{"compound": "(2×1)-reconstructed silicon (100) surface with one chlorine atom bonded to each dimer atom", "system": "one impact of a neutral 25 eV Ar atom, incident along the normal, on a line that passes 1.91 Å from Si 1.2 Å below the top and 0.14 Å from Si 2.5 Å below the top, slab at 0 K, depths below the host's highest atom, negative above it", "method": "r2SCAN molecular dynamics", "remark": "one trajectory, not a mean", "distance between the projectile and the closest atom at time 1.2 fs [Å]": 3.69, "distance between the projectile and the closest atom at time 7.1 fs [Å]": 3.26, "distance between the projectile and the closest atom at time 13 fs [Å]": 2.91, "distance between the projectile and the closest atom at time 19 fs [Å]": 2.69, "distance between the projectile and the closest atom at time 25.1 fs [Å]": 2.64, "distance between the projectile and the closest atom at time 31.2 fs [Å]": 2.76}
{"compound": "(0001) graphite surface", "system": "one impact of a neutral 5 eV Ar atom, incident at 45° from the normal, on a line that passes 2.00 Å from C at the top and 1.01 Å from C at the top, slab at 0 K, depths below the host's highest atom, negative above it", "method": "r2SCAN molecular dynamics", "remark": "one trajectory, not a mean", "distance between the projectile and the closest atom at time 80.6 fs [Å]": 2.86, "distance between the projectile and the closest atom at time 98.8 fs [Å]": 3.17, "distance between the projectile and the closest atom at time 117 fs [Å]": 3.43, "distance between the projectile and the closest atom at time 135.2 fs [Å]": 3.58, "distance between the projectile and the closest atom at time 153.3 fs [Å]": 3.70}